DFT results

Within DD-PBE0 on HSE06 geometries, Ge on N's site in wurtzite GaN in P63mc (charge +1, spin 1, about C3v symmetry, nucleus: Ga with 3 N at 1.94 Å and 1 Ge at 2.26 Å, 2.26 Å from the atom with the most spin) (remark: the isotropic part lacks core polarization) is found to have an isotropic hyperfine parameter a(⁶⁹Ga) of -55.3 MHz and an anisotropic part (A∥ − a_iso)/2 of the ⁶⁹Ga hyperfine interaction of -1.76 MHz. Within r2SCAN on HSE06 geometries, a W_Ga center in β-gallia (charge +2, spin 1/2, on the Ga site with 6 O at a mean 2.00 Å, about Cs symmetry, nucleus: Ga with 4 O at 1.82 to 1.91 Å, 3.51 Å from the atom with the most spin, mean of 2 alike) (remark: the isotropic part lacks core polarization; in a test radical the isotropic part was over 25% off the all-electron value) is found to have an isotropic hyperfine parameter a(⁶⁹Ga) of 16.5 MHz and an anisotropic part (A∥ − a_iso)/2 of the ⁶⁹Ga hyperfine interaction of 0.93 MHz. N on As's site next to a vacancy of As in zinc-blende GaAs in F-43m (charge 0, spin 1/2, about C1 symmetry, nucleus: Ga with 4 As at 2.45 to 2.46 Å, 4.08 Å from the atom with the most spin) was studied in PBEsol on HSE06 geometries (remark: this charge is never the stable one; the isotropic part lacks core polarization), where its isotropic hyperfine parameter a(⁶⁹Ga) equals 77.2 MHz and its anisotropic part (A∥ − a_iso)/2 of the ⁶⁹Ga hyperfine interaction equals 4.55 MHz. Within DD-PBE0 on HSE06 geometries, a Cr_Ga center in indium gallium zinc oxide in P2/m (Ga and Zn ordered in rows, charge +2, spin 1/2, about Cs symmetry, nucleus: Ga with 5 O at 1.86 to 2.10 Å, 3.33 Å from the atom with the most spin, mean of 2 alike) (remark: the isotropic part lacks core polarization) is found to have an isotropic hyperfine parameter a(⁶⁹Ga) of 6.01 MHz and an anisotropic part (A∥ − a_iso)/2 of the ⁶⁹Ga hyperfine interaction of 0.41 MHz.